Calculated properties

SrPdAl (Pbcm) / DFT (r2SCAN) / unscreened plasma energy of free electrons 3.25 eV / least unscreened plasma energy over polarisations 1.91 eV / lowest plasmon 8.71 eV / plasmonic quality −ε1/ε2 at 633 nm 0.31 / sunlight absorbed by an opaque piece 42 % / daylight through a 10 nm film 30 %